DFT results

According to PBEsol+D3(BJ), Ge₄Sn₃Si₃C₆ (space group No. 8) (remark: doubtful: it includes the strain energy of another functional's geometry) has a ΔE_mix vs. Pm Ge₂Si₃C₃ and Pm Ge₂Sn₃C₃ of 31.42 meV/atom.